Lu$_{2}$CdS$_{4}$ (space group Fd$\bar{3}$m) was studied in r²SCAN, of the electrons alone, at long wavelengths, where its Δn equals 0.000 and its refractive index (RI) equals 2.386.